[PBE] InGa2As2Bi (P3m1), (11-20) surface, 6.4 Å film: electron affinity = 4.39 eV
[PBE] chalcopyrite AlCuTe2(110), 8.6 Å film: electron affinity = 4.03 eV